We ran r²SCAN on Pd3Pt2Sb [Cmmm] and found that its formation enthalpy is -0.26 eV/atom.